At the r2SCAN level, monoclinic Mo₂Be₃B₂ (#12) shows an ε″ (interband, 3 eV) of 15 and an ε″ (interband, 5 eV) of 11.

At the r²SCAN+rVV10 level, monoclinic La₄SiSbSe₂ (#10) shows an ε″ (interband, 3 eV) of 7.8 and an ε″ (interband, 5 eV) of 7.9.

At the r2SCAN level, tetragonal MgPd₆As (#123) shows an ε″ (interband, 0.5 eV) of 40, an ε″ (interband, 0.75 eV) of 45, an ε″ (interband, 1 eV) of 48, an ε″ (interband, 1.25 eV) of 36, an ε″ (interband, 1.5 eV) of 32 and an ε″ (interband, 2 eV) of 31.

At the r²SCAN+rVV10 level, rhombohedral BaZrSb₂ (#166) shows an ε″ (interband, 3 eV) of 9.4 and an ε″ (interband, 5 eV) of 6.9.